Relaxed structures from a DFT study of interstitial H near the interface of GeO2 on Ge(110)

They can include metastable forms and reference structures, such as a clean host or a free molecule. Learned potentials proposed many of the starting structures, and made any amorphous part.

A periodic cell (Ge127H5O71, net moment 1 μB), relaxed in r2SCAN:
203
Lattice="11.3532 0 0 0 12.0419 0 -0.2367 0.3268 27.2834" pbc="T T T"
Ge 2.774 2.109 0.673
Ge 8.461 6.125 0.711
Ge 1.324 0.144 0.84
Ge 2.608 6.176 0.752
Ge 2.644 10.083 0.786
Ge 8.378 10.119 0.775
Ge 7.069 0.127 0.894
Ge 8.626 1.968 0.918
Ge 7.226 3.991 0.851
Ge 1.328 4.073 0.863
Ge 1.175 8.145 1.021
Ge 7.042 8.11 1.022
Ge 4.238 2.124 2.695
Ge 4.224 6.103 2.702
Ge 5.575 0.078 2.815
Ge 5.706 4.101 2.806
Ge 9.897 6.085 2.767
Ge 4.154 10.112 2.796
Ge 9.795 10.145 2.812
Ge 11.298 0.067 2.875
Ge 9.963 2.105 2.919
Ge -0.001 4.113 2.909
Ge 5.609 8.116 2.98
Ge 11.212 8.142 3.022
Ge 2.805 2.104 4.744
Ge 1.356 0.105 4.847
Ge 7.003 0.09 4.825
Ge 2.829 6.116 4.775
Ge 8.502 6.074 4.801
Ge 2.731 10.149 4.799
Ge 8.45 2.093 4.851
Ge 1.407 4.119 4.889
Ge 7.036 4.106 4.865
Ge 1.374 8.107 4.923
Ge 7.11 8.077 4.904
Ge 8.442 10.148 4.855
Ge 5.624 0.143 6.84
Ge 4.186 2.102 6.799
Ge 4.2 6.038 6.839
Ge 9.889 10.123 6.843
Ge 4.012 10.373 6.846
Ge -0.053 0.099 6.865
Ge 9.882 2.102 6.852
Ge -0.037 4.108 6.88
Ge 5.626 4.073 6.865
Ge 9.882 6.1 6.861
Ge -0.054 8.107 6.905
H 4.963 9.054 6.918
Ge 5.997 7.629 6.983
Ge 2.768 2.101 8.819
Ge 7.063 12.128 8.824
Ge 1.316 0.119 8.903
Ge 8.483 2.098 8.862
Ge 1.366 4.122 8.897
Ge 7.062 4.103 8.864
Ge 2.795 6.123 8.862
Ge 8.543 6.067 8.943
Ge 1.356 8.11 8.902
Ge 8.484 10.118 8.862
Ge 2.716 10.16 8.892
Ge 7.149 8.058 9.048
Ge 4.209 2.093 10.805
Ge 5.625 4.098 10.845
Ge 4.239 10.109 10.814
Ge 5.628 12.129 10.795
Ge 9.898 2.136 10.875
Ge -0.014 4.113 10.936
Ge 4.209 6.094 10.879
Ge -0.02 8.11 10.935
Ge 9.895 10.099 10.87
Ge -0.082 12.138 10.917
Ge 9.899 6.095 11.004
Ge 5.632 8.098 11.001
Ge 7.152 12.131 12.699
Ge 2.801 2.06 12.812
Ge 8.45 2.138 12.834
Ge 1.384 4.064 12.945
Ge 6.935 4.101 12.909
Ge 2.805 6.096 12.901
Ge 1.464 8.143 12.9
Ge 2.922 10.142 12.854
Ge 8.482 10.075 12.864
Ge 1.42 12.081 12.857
Ge 8.378 6.105 12.996
Ge 6.98 8.142 13.107
Ge 5.869 0.252 14.713
Ge 9.864 1.946 14.818
Ge 4.2 2.022 14.809
Ge -0.032 8.071 14.836
Ge 9.89 10.037 14.849
Ge -0.056 12.007 14.806
Ge 11.196 4.008 14.888
Ge 5.445 4.135 14.908
Ge 9.903 6.083 14.931
Ge 4.372 10.364 14.862
Ge 4.143 6.233 14.977
Ge 5.519 8.243 15.221
O 7.04 0.349 16.095
O 3.072 1.62 16.137
O 6.766 3.965 16.1
H 8.997 10.025 16.091
O 3.114 10.678 16.069
O 2.984 6.202 16.332
O 0.839 4.075 16.368
O 0.802 8.141 16.412
O 0.761 11.938 16.388
O 9.094 6.367 16.507
Ge 8.471 1.232 16.685
Ge 2.457 12.14 16.754
O 6.127 8.138 16.907
H 6.339 11.425 17.221
Ge 2.029 7.297 17.297
O 5.616 10.883 17.604
O 11.138 1.92 17.77
Ge 6.92 3.704 17.82
O 9.222 12.062 17.76
O 8.017 2.371 17.948
Ge 0.246 3.579 17.935
O 2.959 8.543 18.078
Ge 9.151 5.824 18.165
Ge 6.1 9.336 18.217
O 10.258 4.532 18.488
O 7.566 5.153 18.54
O 2.74 12.243 18.463
O 5.427 3.201 18.578
O 1.297 6.334 18.558
Ge 10.419 0.718 18.831
O 7.726 9.302 18.869
O 1.55 3.598 19.079
O 9.491 7.129 19.284
O 0.138 11.511 19.407
O 3.833 5.294 19.452
Ge 2.091 5.167 19.602
O 5.09 9.095 19.623
Ge 3.377 8.878 19.743
Ge 1.823 11.699 19.843
Ge 4.794 3.949 20.023
Ge 8.266 8.129 20.039
O 9.894 1.663 20.19
O 6.917 7.1 20.444
O 2.439 10.18 20.419
O 3.149 7.604 20.902
O 3.665 3.063 20.993
O 6.165 4.355 21.015
O 1.94 0.824 21.13
O 1.508 5.406 21.224
O 7.527 0.692 21.316
O 8.776 8.956 21.5
O 4.677 0.486 21.634
Ge 6.674 5.889 21.648
Ge 8.995 1.573 21.659
Ge 3.336 1.581 21.84
Ge 1.971 6.908 21.97
O 8.649 3.204 22.103
O 0.544 7.893 22.162
O 6.273 10.376 22.215
Ge 6.231 12.129 22.314
O 5.323 6.494 22.592
O 8.071 5.728 22.699
Ge 7.706 9.529 22.781
O 10.012 0.974 22.94
O -0.009 10.526 22.983
O 2.863 1.884 23.494
Ge 8.61 4.25 23.481
O 2.672 6.476 23.512
Ge 0.228 8.906 23.542
O 8.529 10.752 23.69
Ge 10.096 11.492 23.745
O 6.384 0.765 23.924
O 7.205 8.263 23.851
Ge 5.723 7.362 24.04
O 10.19 4.518 24.177
O 4.555 3.895 24.332
O 10.126 8.377 24.399
O 4.423 8.426 24.562
O 7.433 3.753 24.683
O 1.555 8.751 24.703
Ge 3.055 3.085 24.75
O 1.752 4.263 24.819
Ge 2.029 7.065 25.013
H 3.977 12.269 24.964
O 0.194 2.142 25.156
Ge 5.925 4.463 25.245
Ge 0.067 3.897 25.252
O 6.085 6.198 25.28
Ge 5.444 12.195 25.289
O 10.498 11.63 25.428
O 0.434 6.385 25.469
O 5.983 10.532 25.588
Ge 10.427 7.457 25.862
Ge 4.748 9.368 26.013
Ge 10.853 1.047 26.349
O 3.237 2.287 26.304
O 9.048 6.548 26.39
O 3.076 6.764 26.374
O 3.368 10.287 26.56
O 5.907 1 26.742
O 9.321 1.838 26.743
H 9.022 10.404 26.818
O 5.694 4.068 26.922
O 11.102 4.238 26.954
O 10.913 8.542 27.146
O 5.384 8.298 27.215

A periodic cell (Ge127H5O71, charge -1), relaxed in r2SCAN:
203
Lattice="11.3532 0 0 0 12.0419 0 -0.2367 0.3268 27.2834" pbc="T T T"
Ge 2.763 2.103 0.69
Ge 8.464 6.124 0.718
Ge 1.321 0.134 0.85
Ge 2.609 6.167 0.764
Ge 2.639 10.08 0.791
Ge 8.397 10.114 0.793
Ge 7.085 0.124 0.907
Ge 8.647 1.96 0.944
Ge 7.239 3.983 0.869
Ge 1.316 4.073 0.886
Ge 1.175 8.135 1.033
Ge 7.045 8.109 1.028
Ge 4.237 2.116 2.698
Ge 4.228 6.107 2.708
Ge 5.583 0.077 2.818
Ge 5.696 4.092 2.802
Ge 9.882 6.083 2.779
Ge 4.149 10.122 2.787
Ge 9.81 10.141 2.833
Ge -0.015 0.046 2.915
Ge 9.99 2.089 2.947
Ge 0.004 4.116 2.948
Ge 5.596 8.136 2.967
Ge 11.215 8.133 3.042
Ge 7.022 0.086 4.829
Ge 2.81 2.119 4.752
Ge 7.035 4.076 4.848
Ge 2.832 6.077 4.782
Ge 8.414 6.084 4.754
Ge 2.81 10.117 4.846
Ge 1.415 0.083 4.891
Ge 8.472 2.081 4.876
Ge 1.423 8.098 4.915
Ge 7.027 8.11 4.937
Ge 8.441 10.132 4.864
Ge 1.381 4.109 4.956
Ge 5.625 0.097 6.841
Ge 4.206 2.103 6.801
Ge 9.943 2.18 6.849
Ge 4.222 6.114 6.836
Ge 9.916 10.151 6.842
Ge -0.056 0.137 6.861
Ge 5.64 4.106 6.865
Ge 11.174 4.333 6.869
Ge 9.579 6.551 6.867
H 8.608 7.892 6.886
Ge 0.032 8.179 6.906
Ge 4.227 10.11 6.859
Ge 5.645 8.107 6.957
Ge 2.764 2.122 8.81
Ge 8.504 2.091 8.833
Ge 1.328 4.122 8.824
Ge 8.482 10.104 8.849
Ge 7.083 12.127 8.817
Ge 7.062 4.074 8.879
Ge 2.798 6.09 8.853
Ge 1.406 8.105 8.91
Ge 2.788 10.134 8.857
Ge 1.364 12.143 8.861
Ge 8.453 6.084 8.993
Ge 7.054 8.096 8.984
Ge 4.203 2.092 10.799
Ge 9.915 2.132 10.846
Ge 5.616 4.092 10.848
Ge 4.234 10.124 10.831
Ge 5.633 12.134 10.788
Ge -0.014 4.126 10.893
Ge 4.211 6.099 10.871
Ge -0.028 8.109 10.909
Ge 9.898 10.101 10.85
Ge -0.056 12.129 10.874
Ge 9.87 6.1 11
Ge 5.619 8.118 10.991
Ge 7.159 12.134 12.688
Ge 2.786 2.066 12.799
Ge 8.467 2.134 12.811
Ge 2.894 10.152 12.85
Ge 1.404 12.088 12.845
Ge 1.368 4.075 12.921
Ge 6.945 4.096 12.898
Ge 2.803 6.096 12.891
Ge 1.453 8.138 12.882
Ge 8.49 10.077 12.851
Ge 8.37 6.112 13.002
Ge 6.976 8.15 13.087
Ge 5.865 0.255 14.694
Ge 9.863 1.949 14.808
Ge 4.194 2.028 14.791
Ge -0.033 8.067 14.823
Ge 9.89 10.034 14.84
Ge 4.356 10.371 14.843
Ge -0.061 12.008 14.797
Ge 11.195 4.013 14.877
Ge 5.45 4.136 14.893
Ge 9.896 6.084 14.931
Ge 4.148 6.237 14.963
Ge 5.518 8.259 15.197
O 7.029 0.349 16.089
O 3.076 1.63 16.133
O 6.759 3.972 16.102
H 8.999 10.019 16.083
O 3.147 10.686 16.101
O 3.009 6.202 16.341
O 0.838 4.081 16.363
O 0.81 8.136 16.399
O 0.769 11.933 16.375
O 9.101 6.365 16.519
Ge 8.465 1.23 16.67
Ge 2.462 12.151 16.747
O 6.132 8.175 16.886
H 6.34 11.446 17.225
Ge 2.035 7.295 17.287
O 5.636 10.924 17.669
O 9.223 12.062 17.747
O 11.15 1.917 17.767
Ge 6.917 3.699 17.817
O 8.011 2.363 17.941
Ge 0.253 3.577 17.927
O 2.949 8.547 18.077
Ge 9.155 5.813 18.171
Ge 6.108 9.35 18.213
O 2.729 0.229 18.461
O 10.265 4.523 18.496
O 7.57 5.141 18.547
O 5.427 3.196 18.584
O 1.301 6.334 18.551
Ge 10.419 0.715 18.819
O 7.733 9.287 18.869
O 1.558 3.6 19.072
O 9.491 7.113 19.3
O 0.138 11.51 19.404
O 3.837 5.295 19.462
Ge 2.094 5.169 19.598
O 5.094 9.078 19.614
Ge 3.38 8.878 19.738
Ge 1.823 11.706 19.837
Ge 4.794 3.944 20.028
Ge 8.263 8.116 20.044
O 9.89 1.655 20.181
O 6.913 7.089 20.448
O 2.451 10.189 20.41
O 3.145 7.611 20.904
O 3.663 3.059 20.997
O 6.164 4.346 21.024
O 1.937 0.821 21.134
O 1.506 5.41 21.218
O 7.523 0.693 21.312
O 8.771 8.948 21.503
O 4.674 0.483 21.635
Ge 8.994 1.568 21.652
Ge 6.674 5.88 21.656
Ge 3.334 1.577 21.847
Ge 1.969 6.91 21.972
O 8.66 3.202 22.093
O 0.541 7.895 22.163
O 6.273 10.374 22.21
Ge 6.229 12.126 22.315
O 5.323 6.487 22.596
O 8.077 5.72 22.697
Ge 7.702 9.524 22.784
O 10.012 0.968 22.931
O -0.011 10.522 22.987
O 2.861 1.88 23.5
Ge 8.617 4.24 23.478
O 2.669 6.474 23.512
Ge 0.225 8.902 23.548
O 8.526 10.752 23.685
Ge 10.095 11.49 23.749
O 7.202 8.254 23.849
O 6.384 0.769 23.919
Ge 5.72 7.351 24.049
O 10.195 4.504 24.174
O 4.557 3.881 24.341
O 10.123 8.376 24.403
O 4.42 8.418 24.559
O 7.434 3.734 24.667
O 1.558 8.747 24.701
Ge 3.053 3.078 24.763
O 1.751 4.257 24.814
Ge 2.028 7.06 25.017
H 3.984 12.29 24.98
O 0.196 2.137 25.165
Ge 0.069 3.892 25.262
Ge 5.934 4.444 25.251
O 6.093 6.179 25.276
Ge 5.452 12.201 25.295
O 10.495 11.632 25.429
O 0.428 6.38 25.453
O 5.979 10.531 25.56
Ge 10.425 7.45 25.867
Ge 4.753 9.366 26.009
O 3.231 2.286 26.316
Ge 10.851 1.044 26.363
O 9.043 6.543 26.387
O 3.072 6.755 26.377
O 3.373 10.277 26.565
O 5.94 0.997 26.74
O 9.322 1.844 26.747
H 9.037 10.405 26.833
O 5.718 4.045 26.925
O 11.1 4.244 26.958
O 10.92 8.533 27.145
O 5.424 8.282 27.173

A periodic cell (Ge127H5O71, charge -1), relaxed in r2SCAN:
203
Lattice="11.3532 0 0 0 12.0419 0 -0.2367 0.3268 27.2834" pbc="T T T"
Ge 2.767 2.111 0.694
Ge 8.462 6.124 0.728
Ge 2.606 6.169 0.763
Ge 2.647 10.078 0.795
Ge 8.4 10.118 0.785
Ge 1.328 0.137 0.851
Ge 7.08 0.119 0.904
Ge 8.64 1.956 0.939
Ge 7.241 3.985 0.869
Ge 1.31 4.076 0.883
Ge 1.175 8.138 1.034
Ge 7.049 8.111 0.992
Ge 4.26 2.12 2.693
Ge 4.228 6.108 2.705
Ge 5.584 0.068 2.82
Ge 5.712 4.104 2.812
Ge 9.857 6.102 2.818
Ge 4.159 10.101 2.796
Ge 9.802 10.144 2.837
Ge -0.021 0.049 2.907
Ge 9.981 2.087 2.942
Ge -0.026 4.123 2.933
Ge 5.625 8.117 2.937
Ge 11.212 8.14 3.04
Ge 2.842 2.104 4.742
Ge 7.013 0.088 4.834
Ge 2.824 6.102 4.782
Ge 2.794 10.112 4.843
Ge 1.425 0.09 4.866
Ge 8.458 2.09 4.866
Ge 1.427 4.098 4.878
Ge 7.043 4.105 4.87
Ge 8.454 6.109 4.862
Ge 1.382 8.103 4.937
Ge 7.015 8.115 4.933
Ge 8.434 10.136 4.873
Ge 5.623 0.093 6.85
Ge 4.208 2.102 6.813
Ge 4.187 6.098 6.845
Ge -0.011 0.099 6.85
Ge 9.909 2.095 6.854
Ge -0.008 4.094 6.863
Ge 5.635 4.109 6.873
Ge 9.915 6.072 6.87
Ge -0.055 8.107 6.917
Ge 5.553 8.118 6.882
Ge 4.182 10.133 6.865
Ge 9.913 10.15 6.851
H 8.319 8.101 7.08
Ge 7.415 8.108 8.451
Ge 7.062 0.114 8.843
Ge 2.779 2.101 8.833
Ge 8.49 2.106 8.856
Ge 1.373 4.117 8.896
Ge 7.057 4.091 8.886
Ge 8.551 6.024 8.932
Ge 2.801 6.109 8.882
Ge 1.373 8.104 8.901
Ge 2.785 10.123 8.884
Ge 8.539 10.214 8.888
Ge 1.367 12.131 8.881
Ge 4.217 2.091 10.819
Ge 5.825 8.084 10.813
Ge 4.296 10.025 10.817
Ge 5.607 12.106 10.804
Ge 9.912 2.13 10.862
Ge -0.03 4.13 10.923
Ge 5.603 4.114 10.851
Ge 4.256 6.166 10.879
Ge -0.023 8.113 10.924
Ge 9.906 10.111 10.905
Ge -0.05 12.133 10.899
Ge 9.866 6.112 11.01
Ge 7.156 12.123 12.691
Ge 2.786 2.072 12.81
Ge 8.451 2.132 12.817
Ge 2.935 10.136 12.829
Ge 1.433 12.076 12.848
Ge 1.376 4.085 12.936
Ge 6.945 4.106 12.895
Ge 2.827 6.1 12.889
Ge 1.472 8.137 12.89
Ge 8.471 10.057 12.883
Ge 8.356 6.134 13.006
Ge 6.922 8.146 13.061
Ge 5.859 0.245 14.696
Ge 9.861 1.943 14.804
Ge 4.202 2.03 14.796
Ge -0.023 8.07 14.826
Ge -0.051 12.007 14.791
Ge 11.184 4.012 14.877
Ge 5.45 4.144 14.89
Ge 9.898 6.09 14.923
Ge 9.897 10.034 14.852
Ge 4.365 10.349 14.85
Ge 4.158 6.252 14.972
Ge 5.554 8.255 15.234
O 7.021 0.347 16.094
O 3.094 1.633 16.147
O 6.764 3.978 16.097
H 9.029 10.024 16.111
O 3.128 10.688 16.077
O 3.009 6.197 16.344
O 0.83 4.083 16.362
O 0.816 8.138 16.405
O 0.769 11.96 16.376
O 9.097 6.367 16.51
Ge 8.461 1.227 16.665
Ge 2.466 12.153 16.744
O 6.111 8.169 16.948
H 6.323 11.454 17.233
Ge 2.044 7.297 17.289
O 5.62 10.936 17.683
O 11.133 1.929 17.771
Ge 6.921 3.704 17.81
O 9.214 12.063 17.753
O 8.018 2.37 17.933
Ge 0.245 3.586 17.928
O 2.962 8.547 18.083
Ge 9.151 5.825 18.165
Ge 6.093 9.37 18.247
O 10.272 4.547 18.506
O 7.572 5.145 18.546
O 2.729 12.254 18.461
O 5.433 3.198 18.579
O 1.308 6.344 18.559
Ge 10.407 0.724 18.821
O 7.719 9.324 18.908
O 1.557 3.602 19.067
O 9.481 7.134 19.288
O 0.125 11.519 19.407
O 3.839 5.294 19.465
Ge 2.096 5.168 19.596
Ge 3.368 8.884 19.749
O 5.079 9.114 19.651
Ge 1.811 11.704 19.834
Ge 4.798 3.942 20.023
Ge 8.258 8.129 20.05
O 9.881 1.662 20.187
O 6.911 7.095 20.449
O 2.416 10.182 20.416
O 3.139 7.612 20.912
O 3.671 3.052 20.993
O 6.166 4.346 21.023
O 1.932 0.823 21.131
O 1.509 5.4 21.219
O 7.519 0.689 21.317
O 8.772 8.938 21.522
O 4.665 0.471 21.643
Ge 8.989 1.567 21.657
Ge 6.672 5.881 21.652
Ge 3.331 1.574 21.843
Ge 1.964 6.901 21.972
O 8.648 3.197 22.106
O 0.53 7.876 22.169
O 6.273 10.372 22.225
Ge 6.225 12.124 22.318
O 5.32 6.484 22.593
O 8.071 5.721 22.701
Ge 7.701 9.521 22.797
O 10.008 0.962 22.934
O -0.019 10.512 22.985
O 2.857 1.881 23.496
Ge 8.611 4.243 23.483
O 2.666 6.468 23.513
Ge 0.217 8.893 23.547
O 8.525 10.746 23.704
Ge 10.094 11.485 23.751
O 6.379 0.777 23.92
O 7.194 8.255 23.864
Ge 5.712 7.35 24.045
O 10.192 4.509 24.175
O 4.559 3.875 24.344
O 10.118 8.366 24.409
O 4.408 8.42 24.546
O 7.436 3.741 24.683
O 1.551 8.743 24.7
Ge 3.051 3.077 24.759
O 1.75 4.258 24.816
Ge 2.028 7.059 25.016
H 3.975 12.299 24.978
O 0.193 2.138 25.159
Ge 0.067 3.894 25.258
Ge 5.93 4.446 25.256
O 6.081 6.181 25.277
Ge 5.443 12.209 25.292
O 10.508 11.629 25.429
O 0.432 6.377 25.464
O 5.97 10.539 25.55
Ge 10.428 7.446 25.874
Ge 4.746 9.37 25.992
O 3.225 2.29 26.317
Ge 10.858 1.044 26.36
O 9.061 6.525 26.408
O 3.072 6.757 26.378
O 3.369 10.277 26.563
O 5.924 0.997 26.745
O 9.325 1.833 26.751
H 9.049 10.419 26.831
O 5.713 4.052 26.932
O 11.098 4.234 26.956
O 5.429 8.28 27.142
O 10.92 8.537 27.147

A periodic cell (Ge127H5O71, charge -1), relaxed in r2SCAN:
203
Lattice="11.3532 0 0 0 12.0419 0 -0.2367 0.3268 27.2834" pbc="T T T"
Ge 2.759 2.112 0.682
Ge 8.441 6.123 0.708
Ge 1.318 0.14 0.846
Ge 2.598 6.17 0.756
Ge 2.635 10.079 0.784
Ge 8.376 10.119 0.768
Ge 7.058 0.122 0.891
Ge 8.622 1.955 0.923
Ge 7.221 3.983 0.856
Ge 1.301 4.076 0.877
Ge 1.164 8.139 1.021
Ge 7.031 8.11 0.996
Ge 4.237 2.118 2.689
Ge 4.213 6.101 2.703
Ge 5.569 0.067 2.811
Ge 5.698 4.098 2.803
Ge 9.846 6.106 2.788
Ge 4.145 10.1 2.788
Ge 9.789 10.142 2.809
Ge 11.311 0.052 2.893
Ge 9.959 2.087 2.926
Ge 11.304 4.122 2.917
Ge 5.613 8.113 2.95
Ge 11.198 8.141 3.023
Ge 2.797 2.101 4.728
Ge 7 0.086 4.822
Ge 2.79 6.088 4.763
Ge 8.45 6.102 4.831
Ge 2.767 10.117 4.826
Ge 8.432 10.14 4.846
Ge 1.389 0.082 4.857
Ge 8.446 2.088 4.856
Ge 1.379 4.1 4.876
Ge 7.031 4.103 4.859
Ge 1.364 8.1 4.922
Ge 7.037 8.113 4.923
Ge 5.601 0.099 6.825
Ge 4.187 2.099 6.779
Ge 4.17 6.085 6.798
Ge 5.519 8.107 6.815
Ge 4.174 10.136 6.821
Ge 9.885 10.125 6.835
Ge -0.039 0.086 6.858
Ge 9.888 2.088 6.852
Ge -0.042 4.099 6.878
Ge 5.615 4.096 6.852
Ge 9.878 6.09 6.853
Ge -0.06 8.102 6.907
H 6.306 8.092 8.134
Ge 2.782 2.101 8.803
Ge 7.061 4.088 8.837
Ge 2.79 6.112 8.844
Ge 2.776 10.114 8.842
Ge 8.473 10.148 8.841
Ge 7.067 12.143 8.797
Ge 8.484 2.097 8.858
Ge 1.372 4.11 8.894
Ge 8.493 6.063 8.883
Ge 1.36 8.102 8.905
Ge 1.371 12.135 8.875
Ge 7.826 8.107 10.006
Ge 4.229 2.092 10.793
Ge 5.635 4.1 10.83
Ge 4.24 10.105 10.814
Ge 9.916 10.143 10.842
Ge 5.639 12.121 10.778
Ge 9.936 2.131 10.851
Ge -0.001 4.12 10.94
Ge 4.208 6.092 10.868
Ge 9.878 6.095 10.95
Ge -0.042 8.119 10.922
Ge -0.018 12.147 10.902
Ge 5.612 8.095 11.039
Ge 7.163 12.123 12.687
Ge 2.836 2.076 12.814
Ge 8.464 2.13 12.8
Ge 8.493 10.063 12.843
Ge 2.916 10.154 12.85
Ge 1.404 4.059 12.945
Ge 6.96 4.107 12.889
Ge 2.81 6.093 12.896
Ge 1.471 8.142 12.874
Ge 1.449 12.111 12.851
Ge 8.378 6.129 12.972
Ge 6.947 8.151 13.162
Ge 5.868 0.239 14.696
Ge 9.864 1.943 14.795
Ge 4.23 2.031 14.807
Ge -0.018 8.069 14.816
Ge 9.907 10.039 14.829
Ge -0.043 12.013 14.784
Ge 11.198 4.006 14.871
Ge 5.464 4.147 14.887
Ge 9.906 6.083 14.908
Ge 4.363 10.352 14.861
Ge 4.153 6.245 14.975
Ge 5.538 8.252 15.27
O 7.037 0.33 16.086
O 3.092 1.64 16.136
O 6.781 4.004 16.092
H 9.036 10.03 16.087
O 3.134 10.694 16.094
O 2.994 6.179 16.339
O 0.823 4.089 16.368
O 0.821 8.14 16.397
O 0.77 11.965 16.373
O 9.114 6.359 16.503
Ge 8.466 1.226 16.657
Ge 2.465 12.163 16.744
O 6.108 8.171 16.974
H 6.333 11.455 17.232
Ge 2.041 7.29 17.283
O 5.627 10.947 17.689
O 9.213 12.064 17.75
O 11.128 1.93 17.77
Ge 6.929 3.712 17.803
O 8.015 2.369 17.923
Ge 0.24 3.587 17.931
O 2.977 8.528 18.075
Ge 9.158 5.828 18.161
Ge 6.091 9.383 18.263
O 2.722 0.227 18.462
O 10.273 4.55 18.52
O 7.579 5.148 18.547
O 5.435 3.208 18.565
O 1.303 6.345 18.559
Ge 10.401 0.726 18.82
O 7.718 9.338 18.923
O 1.555 3.599 19.066
O 9.482 7.142 19.279
O 0.117 11.521 19.407
O 3.835 5.295 19.46
Ge 2.091 5.168 19.592
Ge 3.363 8.882 19.742
O 5.071 9.133 19.663
Ge 1.804 11.705 19.829
Ge 4.797 3.943 20.011
Ge 8.261 8.13 20.049
O 9.874 1.667 20.184
O 6.909 7.1 20.444
O 2.398 10.175 20.399
O 3.136 7.613 20.909
O 3.674 3.044 20.978
O 6.16 4.349 21.016
O 1.928 0.817 21.131
O 1.507 5.398 21.216
O 7.515 0.681 21.31
O 8.776 8.93 21.527
O 4.66 0.462 21.641
Ge 6.666 5.885 21.644
Ge 8.981 1.565 21.653
Ge 3.329 1.571 21.834
Ge 1.96 6.901 21.966
O 8.63 3.192 22.106
O 0.525 7.875 22.161
O 6.273 10.365 22.222
Ge 6.222 12.117 22.311
O 5.316 6.49 22.588
O 8.063 5.722 22.696
Ge 7.702 9.518 22.797
O 10.003 0.963 22.93
O -0.023 10.512 22.979
O 2.853 1.884 23.486
Ge 8.598 4.243 23.479
O 2.661 6.468 23.508
Ge 0.21 8.892 23.538
O 8.522 10.747 23.702
Ge 10.091 11.486 23.746
O 6.376 0.769 23.914
O 7.192 8.256 23.868
Ge 5.707 7.354 24.041
O 10.18 4.507 24.169
O 4.545 3.884 24.332
O 10.109 8.366 24.397
O 4.403 8.422 24.545
Ge 3.041 3.08 24.748
O 7.423 3.748 24.682
O 1.54 8.739 24.696
O 1.739 4.26 24.806
Ge 2.016 7.054 25.009
H 3.967 12.288 24.956
O 0.184 2.139 25.154
Ge 5.914 4.452 25.249
Ge 0.057 3.895 25.251
O 6.066 6.188 25.278
Ge 5.433 12.204 25.281
O 10.505 11.628 25.424
O 0.418 6.374 25.455
O 5.962 10.536 25.558
Ge 10.414 7.445 25.862
Ge 4.73 9.372 25.993
O 3.213 2.29 26.304
Ge 10.849 1.044 26.354
O 9.041 6.529 26.39
O 3.061 6.751 26.37
O 3.35 10.285 26.547
O 5.904 1 26.732
O 9.312 1.83 26.739
H 9.015 10.409 26.807
O 5.69 4.053 26.923
O 11.088 4.236 26.95
O 10.905 8.533 27.137
O 5.386 8.295 27.173
